TiNbS₃Te in P3m1 by DFT-PBE → density of states within about 0.2 eV of the Fermi energy 0.723 states/eV per atom
PtNiSe₂ in R3m by DFT (LDA) → density of states within about 0.2 eV of the Fermi energy 0.546 states/eV per atom, average vF 5.845 10⁵ m/s
KLaHfNbO₆ in F4̄3m, P = 2.5 GPa by DFT-PBE → density of states within about 0.2 eV of the Fermi energy 0.253 states/eV per atom
HfZrTaO₆ in P3m1 by DFT-PBE → density of states within about 0.2 eV of the Fermi energy 0.688 states/eV per atom
ordered NiGe₀.₅Si₀.₅ in Pmn2₁ by DFT-r2SCAN → density of states within about 0.2 eV of the Fermi energy 0.293 states/eV per atom
Ti3HfCN3 in R3m, +3% biaxial strain in the (0001) plane by DFT-PBEsol → density of states within about 0.2 eV of the Fermi energy 0.360 states/eV per atom, E_strained − E_unstrained 28.88 meV/atom, direction-averaged in-plane stress σip (positive for tension) 14.78 GPa
ordered InAs₀.₅Sb₀.₅ in P4/mmm by DFT-PBEsol → density of states within about 0.2 eV of the Fermi energy 0.585 states/eV per atom, average vF 7.933 10⁵ m/s
Hf₃Ge₂ in P4/mbm, biaxial ε∥ = -3%, (110) plane by r²SCAN+SOC → density of states within about 0.2 eV of the Fermi energy 0.604 states/eV per atom
HfZr₂Ni₃Al₃ in Amm2, under biaxial strain of +2.25% in the (001) plane, other dimensions fixed by DFT-PBEsol → density of states within about 0.2 eV of the Fermi energy 0.503 states/eV per atom, E_strained − E_unstrained 15.88 meV/atom, direction-averaged in-plane stress σip (positive for tension) 6.946 GPa
tantalum monocarbide (TaC) in P6̄2m by DFT (LDA) → density of states within about 0.2 eV of the Fermi energy 0.622 states/eV per atom, shear modulus (VRH average) 67.78 GPa, Young's modulus (Voigt–Reuss–Hill average) 188.6 GPa, elastic stiffness c11 311.2 GPa, elastic stiffness c12 270.8 GPa, elastic stiffness c13 233.7 GPa; vs experiment: TaC (B1, Fm-3m): shear modulus 220 GPa (300 K); TaC (Fm-3m): Young's modulus 560 GPa
Pb₂ZrNbO₆ in P4/mmm by DFT-PBE → density of states within about 0.2 eV of the Fermi energy 0.396 states/eV per atom
FeCoB in Fmmm, +1.5% shear, axes [010] and [100] by DFT-PBEsol → density of states within about 0.2 eV of the Fermi energy 0.829 states/eV per atom, spin polarization P close to the Fermi level -20.01 %, maximum spin magnetic moment on a single atom 1.768 μB, E_strained − E_unstrained 0.914 meV/atom, τ_shear 2.277 GPa